Substitutional Ag (Ag_C) in diamond (carbon) (charge 0, spin 3/2, about Td symmetry) was studied in PBEsol on HSE06 geometries, where its spin population summed over all Ag atoms equals 0.53 electrons and its spin population summed over all C atoms equals 2.47 electrons.

Within DFT (r2SCAN), a substitutional Cd impurity at the Ti site (Cd_Ti) in tetragonal strontium titanium trioxide (net spin 1 μB at charge +1 and 0 μB at charge 0, in a metastable form at charge 0) (remark: one charge would lose its carrier to a band; depends on the cell's size; may include a distortion of the host itself; such barriers missed their lab check, and real ones can be far lower) is found to have a classical electron capture barrier at charge +1 from the configuration coordinate diagram of 0.34 eV.

Within ωB97M-V/SMD//B3LYP-D4, the second transition state in the aqueous oxidation of the Si-H bond of Si(SiH3)2(OH)-H (a cluster model of silicon) by H2SO5 (3 further explicit waters, etchant at 1 mol/L, its parts already together, multistep oxidation; at this point: H-O forms, Si-H breaks, O-O breaks and 2 H transfers) is found to have a Wiberg bond order between the central Si and the leaving H of 0.61, an IAO charge on the central Si atom of 0.76 e and an IAO charge on the leaving H of -0.17 e.

A pair made of a native O interstitial and a substitutional Hf impurity at the Y site (Oᵢ–Hf_Y) in C-type yttrium sesquioxide (in its lowest form at each charge) was studied in DD-r2SCAN (remark: the supercell may bias an open shell's anisotropy; unreliable, as a carrier is only weakly bound; not checked against measurements), where its lowest diagonal component of the elastic dipole tensor in its principal axes, for charge state -2 and a Fermi level at the valence band edge (positive if it swells the crystal) equals 0.8 eV, its intermediate principal component of the defect elastic dipole in charge state -2, Fermi energy at the valence-band maximum, positive for a defect that expands the host equals 4.5 eV and its maximum principal elastic dipole, charge -2, E_F − E_VBM = 0 (positive for expansion) equals 5.1 eV.

The etch step I(g) → I (on its neighbour Ge), with the surface's Ge-Ge parted (the first reaction of I• near the Ge-Ge back bond of (*Ge)GeI3; once the site has reacted with 2 HI) on Ge(111) covered by 1 ML H (one per top Ge atom) (1.25 nm² cell) was studied in HSE06-D3(BJ)//r2SCAN+rVV10 (remark: not checked against measurements; without the halogen atom's spin-orbit coupling), where its pre-reaction adsorption energy, negative for a bound state equals -0.74 eV.

A pair made of a native O interstitial and a substitutional Hf impurity at the Al site (Oᵢ–Hf_Al) in alpha-aluminum(III) oxide (charge +2, spin 1/2, about C1 symmetry, nucleus: Al with 6 O at 1.75 to 1.93 Å, 1.78 Å from the atom with the most spin) was studied in r2SCAN on HSE06 geometries (remark: the isotropic part lacks core polarization), where its isotropic hyperfine parameter a for ²⁷Al equals -21.0 MHz and its b(²⁷Al) = (A_∥ − A_iso)/2 equals 0.72 MHz.

The band of the Ga-O stretch of OH bonded to Ga and Hf (mixed with the Hf-O stretch of OH bonded to Ga and Hf; one mode per cell) at the reacting site after the step O-HfCl3* + H2O → O-HfCl2(OH)* + HCl (earlier: HfCl4 binds at O-H and loses Cl as HCl) on amorphous InGaZnO₄ with 6.9 OH/nm² (1.2 nm² cell) was studied in r2SCAN+rVV10 (remark: not checked against measurements; one small patch, and a learned potential made the glass; other bonds also changed, which the equation doesn't show; the product may have lower forms; less sure, as it couples to atoms that were held), where its surface-normal component of the infrared intensity per cell equals 3.2 km/mol.

The reaction P=O + H2 → P(H)-OH of one molecule with one P=O bond in Si₃₂P₄O₇₄ model of phosphosilicate glass with one phosphorus atom per eight silicon atoms (at one 1.45 Å bond picked as typical, with the attacked P bonded to O at 1.45, O at 1.57, O at 1.58 and O at 1.58 Å, and the double bond's O to 1 P) was studied in r2SCAN+rVV10 (remark: the glass is a bond-switching model), where its theoretical Γ-point band gap of the cell before the molecule is introduced equals 5.48 eV, its theoretical HOMO–LUMO gap of the reactant-complex cell at Γ equals 5.56 eV, its theoretical supercell bandgap at the Γ point in the transition state equals 4.80 eV and its theoretical band gap E_g of the simulation cell (Γ point, product) equals 5.36 eV.

Within r2SCAN+rVV10, an N atom (bonded to 2 O of the surface) of reacted NF3 (split into NO (with O from the slab, on O) and 3 × F (on In)) on bare (111) slab of bixbyite-phase In₂O₃ (coverage 0.56 per nm²) (remark: other products may be lower) is found to have a shortest N–O_surf bond distance of 1.17 Å, a longest adsorbate–surface N–O bond of 1.43 Å and a height along the surface normal, measured from the adsorbate-free slab's topmost heavy atom of 1.3 Å.

A substitutional Ta impurity at the Mo site (Ta_Mo) in molybdenum hemicarbide (space group Pbcn) was studied in DFT (r2SCAN) (remark: not checked against measurements), where its Ta impurity formation energy, referenced to bulk Ta and bulk Mo equals -0.89 eV.

a single O vacancy near where noncrystalline Al₂O₃ meets the (112̄0) face of ZnO (2.3 Å into the ZnO from interface 1, total charge 0, reaction: the O vacancy + H2 → 2 H on its cations) was studied in r2SCAN + harmonic transition-state theory (remark: one path at one site in one model; more than one step, with one saddle converged; only H's modes are counted; no tunnelling; not checked against measurements), where its ratio of forward rate constants for H and D, k_f(H)/k_f(D), at 125 °C equals 3.5, its ratio of forward rate constants for H and D, k_f(H)/k_f(D), at 400 °C equals 2.4, its H/D KIE for the reverse step at 125 °C equals 1.8 and its H/D KIE for the reverse step at 400 °C equals 1.6.

the reaction Mo(CH2CHCH2)Cp(CO)2* → Mo(CH2CCH2)Cp(CO)2* + H* on Mo(321) was studied in RPBE//rev-vdW-DF2 (remark: an adsorbate's ring lies on the surface, and has nearly left its metal; the barrier may be too low, as DFT didn't follow the whole path; the barrier may be far too high, as the path may not begin at the reactant's lowest pose), where its forward barrier E_a,fwd, referenced to the adsorbed reactant equals 0.04 eV.